{"formula": "ScZr8", "case": "(001) film, about 9 Å thick", "xc": "optPBE-vdW", "work function [eV]": 4.00}
{"formula": "Li2RuSnO6", "sg": "Pnn2", "case": "(100) face, thickness t = 7.4 Å", "xc": "vdW-DF", "remark": "doubtful", "work function [eV]": 6.03}
{"formula": "Ru3CuAl2", "sg": "P-3m1", "case": "(10-10) face, thickness t = 10.9 Å", "xc": "GGA-PBEsol", "work function [eV]": 4.70}
{"formula": "RhAuIn4", "case": "film with its surfaces parallel to the (101) planes, ~7 Å thick ({111} of the parent cubic lattice), outermost In replaced by Tl", "xc": "r2SCAN meta-GGA", "work function [eV]": 4.01}
{"formula": "RbK4CuSb2", "sg": "R-3m", "case": "(10-10) surface, 8.5 Å film", "xc": "r2SCAN meta-GGA", "work function [eV]": 2.43}
{"formula": "AgCuAl", "sg": "P2_1/m", "case": "(100) face, thickness t = 8.2 Å", "xc": "WC", "work function [eV]": 4.00}
{"formula": "Fe5Co4Ge", "sg": "C2/m", "case": "(100) face, thickness t = 17.2 Å", "xc": "GGA-PBEsol", "work function [eV]": 4.48}
{"formula": "Ru3Ir2Ni", "sg": "P3m1", "case": "(11-20) surface, 8.1 Å film", "xc": "GGA-PBEsol", "work function [eV]": 4.73}